Simulation summary

Calculations on MgCdSn2P4 (I-4) (+3% biaxial strain in the (001) plane) with HSE06@PBE yield a calculated bandgap energy of 1.38 eV.